Computed values

Cu2Al3 in R-3m, (10-11) surface, 7.3 Å film
functional: r2SCAN+D3(BJ)
remark: doubtful: it includes the strain energy of another functional's geometry
surface energy: 1.45 J/m2

GaSb(1 0 0) surface in I-4m2, thickness t = 13.9 Å
functional: PET-OMat-S (machine-learned potential)
surface energy: 0.25 J/m2